Calculated properties

Compound; Space group; Case; Functional; Remark; Result
Cs2CoO3; Cmce; -; HSE06; -; theoretical bandgap 3.06 eV
kesterite Cu2BeSnSe4(102); -; -; r2SCAN; may be polar; surface energy per unit area 0.49 J/m²
Sr3RuO6; R-3; -; r2SCAN; -; net magnetization 0.20 Bohr magnetons per atom
Ca3PBr3; Pm-3m; (310) surface; r2SCAN+rVV10; -; surface energy per unit area 0.61 J/m²
ZrP2Se6; R3, No. 146; -; r2SCAN+rVV10; -; mean atomic volume 27.1 Å3/atom
NH4FePO4·H2O; Pc, No. 7; -; the RPA on the spins' coupling (on r2SCAN+U's orbitals); -; "E_AFM − E_FM (RPA) -9 meV per magnetic atom; RPA superexchange coupling across one anion -4.7 meV"
LiBeAsO4; R3, No. 146; -; r2SCAN; -; net magnetization 0.00 Bohr magnetons per atom
CuTi2O5; C2/c, No. 15; -; r2SCAN+U; -; mean atomic volume 10.6 Å3/atom